Cu₂CdSnTe₁.₅S₂.₅ in I-42m, No. 121, substitutionally disordered alloy by HSE06 -> calculated E_g 0.83 eV
C-type yttrium(III) oxide, N–vacancy defect pair (N_{O}–V_{Y}) by r2SCAN (remark: N_O–v_Y(-4) may not be converged) -> lowest calculated energy vs. the NN pair (charge -4, separation 4.19 Å) -0.83 eV, lowest calculated energy vs. the NN pair (charge -4, separation 4.33 Å) -0.73 eV, lowest calculated energy vs. the NN pair (charge -4, separation 4.72 Å) -0.75 eV
As1 P4 Y1 in P2₁/m, No. 11, (10-1) facet, terminated by As (out of YAs) over Y (out of YAs) and 2 P, from the bulk band edges by r2SCAN -> E_vac − E_VBM 5.01 eV
Hf6NiSb2 in P-62m, (11-20) surface, ending in Hf over 2 Hf by r2SCAN -> work function Φ 4.00 eV
monoclinic ZrO2 in P21/c, F on O's site next to Ga on Zr's site by HSE06 -> metastable (0/−) CTL above the VBM 5.04 eV, metastable (0/−) CTL below the CBM 0.16 eV, metastable (−/2−) CTL above the VBM 4.85 eV, metastable (−/2−) CTL below the CBM 0.36 eV
Ag2 Li1 P1 S4 in I-42m, No. 121, substitutional As impurity at the S site, in the growth that favours it most by r²SCAN with HSE06 band edges -> formation energy with the Fermi level at midgap 1.50 eV
anhydrite (CaSO4) in Cmcm, (100) surface, ending in O over CaSO2, from the bulk band edges by r2SCAN -> E_vac − E_VBM 7.98 eV
As3 Sn4 in R-3m, No. 166, (10-14) facet, terminated by Sn over As by r²SCAN+rVV10 -> mean of the two principal surface stresses (tension positive) 0.2 N/m
Hf₀.₃₇₁Zr₀.₆₂₉S₂ in P-3m1, No. 164, substitutionally disordered alloy by r²SCAN+rVV10 -> average Hf–S nearest-neighbor distance 2.54 angstrom, average Zr–S nearest-neighbor distance 2.56 angstrom
spinel Y₂ZnSe₄, (111) facet, terminated by half a plane of Y over Zn by r²SCAN+rVV10 -> calculated surface band gap 0.62 eV
nickel monophosphide (NiP) in Cmc2₁, No. 36, (100) facet, terminated by Ni over P by r2SCAN -> work function Φ 5.17 eV
S3 Sb1 Tl3 in R3m, No. 160, vacancy on the Tl sublattice, in the growth that favours it most by r²SCAN+rVV10 with HSE06 band edges (remark: further charges may be stable) -> formation energy with the Fermi level at midgap 0.46 eV
La4Zr3O12 in P1, Zr vacancy, site 1a at 0.84 0.7 0.46 by r²SCAN with HSE06 band edges -> number of unpaired electrons (q = +4) 2, number of unpaired electrons (q = +3) 1, number of unpaired electrons (q = +2) 0.00, number of unpaired electrons (q = +1) 1, number of unpaired electrons (q = 0) 2, number of unpaired electrons (q = -1) 1
ordered Hf₀.₅Zr₀.₅O₂ in Pc, No. 7, F–O defect pair (F_{O}–Oᵢ), an ordered alloy by HSE06 (remark: the host may rearrange around F_O–O_i(+1); F_O–O_i(-1) has rearranged away from the named sites) -> (+/−) CTL above the VBM 1.89 eV, (+/−) CTL below the CBM 3.69 eV
Ba2SrAs4 in Fdd2, (100) surface, ending in As over As and Ba2Sr, from the bulk band edges by r²SCAN+rVV10 -> electron affinity 2.59 eV
Cu1 Eu1 In4 in Cmcm, No. 63, (010) facet, terminated by In over Eu by r2SCAN -> work function Φ 3.76 eV
C1 O5 Ti4 in C2/m, No. 12, (100) facet, terminated by TiO₂ over Ti₂CO by r²SCAN+U -> mean of the two principal surface stresses (tension positive) -0.5 N/m
B1 Ba1 Bi1 S4 in C2/m, No. 12, substitutional Sn impurity at the Bi site, in the growth that favours it most by r²SCAN with HSE06 band edges (remark: further charges may be stable) -> formation energy with the Fermi level at midgap 0.14 eV
Ba2 In1 La1 Se4 in P2/m, No. 10, (10-1) facet, terminated by half a plane of BaIn over Se by r²SCAN+rVV10 -> mean of the two principal surface stresses (tension positive) 1.0 N/m
bixbyite In2O3 in Ia-3, W on In's site next to interstitial H by HSE06 (remark: shallow levels aren't counted) -> highest stable q 4 e, lowest stable charge state q_min 3 e
CaV₀.₅Zr₀.₅O₃ in Pnma, No. 62, substitutionally disordered alloy by r²SCAN+U -> average V–O nearest-neighbor distance 1.96 angstrom, average Zr–O nearest-neighbor distance 2.08 angstrom
silicon (Si), Au–Li defect pair (Au_{Si}–Liᵢ) by HSE06 -> complex binding energy for (Au_{Si}–Liᵢ)[+] formed from Au_{Si}[0] + Liᵢ[+] (> 0 is attractive) 0.29 eV, complex binding energy for (Au_{Si}–Liᵢ)[0] formed from Au_{Si}[−] + Liᵢ[+] (> 0 is attractive) 0.71 eV, complex binding energy for (Au_{Si}–Liᵢ)[−] formed from Au_{Si}[−] + Liᵢ[+] + e⁻ (> 0 is attractive) 1.13 eV, complex binding energy for (Au_{Si}–Liᵢ)[2−] formed from Au_{Si}[−] + Liᵢ[+] + 2 e⁻ (> 0 is attractive) 1.16 eV
Cu1 H3 Na2 in Cmce, No. 64, vacancy on the H sublattice, site 8f at 0 0.16 0.95 by r²SCAN with HSE06 band edges (remark: further charges may be stable) -> luminescence band width at room temperature for capture of an electron by the defect with charge +1 0.50 eV
ordered Mg₀.₁₂₅Zn₀.₈₇₅O in P3m1, No. 156, neutral vacancy on the Mg sublattice, Mg-rich by r2SCAN -> unrelaxed formation energy E_f 9.25 eV